First-principles data

GGA-PBEsol predicts that silicon at the bismuth position in monoclinic Sr2In2Bi2As (C2/m, no. 12) (1-in-8 replacement) has a N(E) within ~0.4 eV of E_F of 0.326 states/eV per atom.
r²SCAN predicts that triclinic Nb5Au (P-1, no. 2) has a N(E) within ~0.4 eV of E_F of 0.882 states/eV per atom, a G_VRH of 50.70 GPa, an E_Hill of 139.3 GPa, a Hill-averaged Poisson ratio of 0.374, a polycrystalline longitudinal elastic wave velocity v_l of 4.967 km/s and a transverse elastic wave velocity in the polycrystal of 2.228 km/s.
GGA-PBEsol gives manganese at the copper position in trigonal CuAl5 (P-3m1, no. 164) (1-in-4 replacement) a N(E) within ~0.4 eV of E_F of 0.438 states/eV per atom, a DOS spin polarization near E_F of -4.65 %, a total magnetization of the cell of 2.203 μB and a largest on-site spin moment of 2.227 μB.
HSE predicts that a neutral La vacancy in LaFeCoB2 (I-4m2) (25-atom cell) has a N(E) within ~0.4 eV of E_F of 0.328 states/eV per atom.
r²SCAN gives trigonal Rh2Pd7 (P-31m, no. 162) a N(E) within ~0.4 eV of E_F of 1.692 states/eV per atom.
AM05 predicts that carbon at the nitrogen position in triclinic Ba8AuN2 (P-1, no. 2) (1-in-6 replacement) has a N(E) within ~0.4 eV of E_F of 0.593 states/eV per atom.
SCAN+rVV10 gives arsenic at the oxygen position in delafossite PdCoO2 (R-3m, no. 166) (1-in-14 replacement) (remark: doubtful) a N(E) within ~0.4 eV of E_F of 0.296 states/eV per atom.
GGA-PBEsol predicts that a neutral Al vacancy in Zn3Ga3Al (R-3) (28-atom cell) has a N(E) within ~0.4 eV of E_F of 0.314 states/eV per atom.
HISS gives hafnium at the scandium position in cubic ScFe4Ga (F-43m, no. 216) (1-in-4 replacement) a N(E) within ~0.4 eV of E_F of 0.317 states/eV per atom, a DOS spin polarization near E_F of -20.20 %, a total magnetization of the cell of 41.93 μB and a largest on-site spin moment of 3.012 μB.
GGA-PBEsol predicts that platinum at the palladium position in tetragonal Hf4PdGa (P4/mcc, no. 124) (1-in-4 replacement) has a N(E) within ~0.4 eV of E_F of 1.061 states/eV per atom.
DFT-LDA predicts that a neutral vacancy on the ruthenium sublattice in cubic Ru3Ge7 (Im-3m, no. 229) (cell size N_atoms = 40) has a N(E) within ~0.4 eV of E_F of 0.325 states/eV per atom.
r²SCAN gives Zr4MoW3Si4 (C2/m) a N(E) within ~0.4 eV of E_F of 0.438 states/eV per atom.
r²SCAN predicts that orthorhombic TaMnNiRh5 (Pmmm, no. 47) has a N(E) within ~0.4 eV of E_F of 0.879 states/eV per atom, a DOS spin polarization near E_F of 14.15 %, a largest on-site spin moment of 3.873 μB and a formation energy referenced to the P4/mmm phases of TaMnRh6 and TaMnNi6 of 2.677 meV atom⁻¹.
r2SCAN-L predicts that Cu3AsS4 (I-42m) has a N(E) within ~0.4 eV of E_F of 0.228 states/eV per atom.
GGA-PBEsol gives a neutral silver-on-zirconium antisite defect (13-fold site) in tetragonal Zr3AgZn2 (P4/mmm, no. 123) (cell size N_atoms = 24) a N(E) within ~0.4 eV of E_F of 0.775 states/eV per atom.
OFR2 predicts that cobalt at the nickel position in tetragonal BaIrNiSi2 (I-4m2, no. 119) (1-in-5 replacement) has a N(E) within ~0.4 eV of E_F of 0.493 states/eV per atom.
r2SCAN+SOC predicts that a neutral vacancy on the scandium sublattice in monoclinic Sc2Ta3C4 (C2/m, no. 12) (cell size N_atoms = 27) has a N(E) within ~0.4 eV of E_F of 0.292 states/eV per atom.
r2SCAN+SOC predicts that zinc at the gallium position in hexagonal Ti4GaC2S (P-6m2, no. 187) (1-in-4 replacement) has a N(E) within ~0.4 eV of E_F of 0.356 states/eV per atom.
r2SCAN+SOC gives orthorhombic TiTaPt2Al4 (Pmm2, no. 25) a N(E) within ~0.4 eV of E_F of 0.577 states/eV per atom.
HSE predicts that Ti4GeN3 (P63/mmc) has a N(E) within ~0.4 eV of E_F of 0.363 states/eV per atom, a G_VRH of 144.7 GPa, an E_Hill of 360.0 GPa, a stiffness matrix element C11 of 417.9 GPa, a stiffness matrix element C12 of 150.2 GPa and a stiffness matrix element C13 of 143.3 GPa.
r2SCAN+rVV10 predicts that iron at the nickel position in tetragonal NiAgCu2 (P4/mmm, no. 123) (1-in-8 replacement) has a N(E) within ~0.4 eV of E_F of 0.561 states/eV per atom, a DOS spin polarization near E_F of -26.15 %, a total magnetization of the cell of 4.446 μB and a largest on-site spin moment of 3.240 μB.
HSE gives a neutral Zr interstitial in ScZrPd4Ga2 (P-6m2) (32-atom cell) a N(E) within ~0.4 eV of E_F of 0.386 states/eV per atom.
MS1 predicts that iridium at the cobalt position (next to 8 Co, 2 Nb and 2 W) in orthorhombic TiNbWCo9 (Amm2, no. 38) (1-in-18 replacement) has a N(E) within ~0.4 eV of E_F of 0.609 states/eV per atom.
GGA-PBEsol predicts that a neutral vacancy on the gold sublattice (10-fold site) in tetragonal Au7AgGa2Sb2 (I4/mmm, no. 139) (cell size N_atoms = 24) has a N(E) within ~0.4 eV of E_F of 0.387 states/eV per atom.
optB86b-vdW gives hafnium at the titanium position (site 2 of 3) in monoclinic Ti5Ru6Zn (C2/m, no. 12) (1-in-10 replacement) a N(E) within ~0.4 eV of E_F of 0.505 states/eV per atom.
DFT-LDA predicts that cobalt at the molybdenum position in Cr3Si-type Mo3Al (with 16.7% cobalt) has a N(E) within ~0.4 eV of E_F of 0.775 states/eV per atom, a DOS spin polarization near E_F of 0.16 %, a total magnetization of the cell of 0.270 μB and a largest on-site spin moment of 0.228 μB.
GGA-PBEsol gives a neutral gallium-on-indium antisite defect in hexagonal Au2InGa2 (P63/mmc, no. 194) (cell size N_atoms = 30) a N(E) within ~0.4 eV of E_F of 0.323 states/eV per atom.
HISS gives W substituting for Hf (next to 6 C) in HfZrCN (P3m1) (1 in 8) a N(E) within ~0.4 eV of E_F of 0.234 states/eV per atom.
HSE gives rhombohedral Au6Si (R-3, no. 148) a N(E) within ~0.4 eV of E_F of 0.236 states/eV per atom.
GGA-PBEsol predicts that hafnium at the tantalum position in rhombohedral Ta2Mn3Ge (R-3m, no. 166) (1-in-8 replacement) has a N(E) within ~0.4 eV of E_F of 0.965 states/eV per atom, a DOS spin polarization near E_F of 45.06 %, a total magnetization of the cell of 11.03 μB and a largest on-site spin moment of 1.065 μB.
MS-B86bl gives B19 WIr a N(E) within ~0.4 eV of E_F of 0.617 states/eV per atom.
r²SCAN gives a neutral Al vacancy (4-fold site) in Ba2In5Al3 (P-4m2) (30-atom cell) a N(E) within ~0.4 eV of E_F of 0.277 states/eV per atom.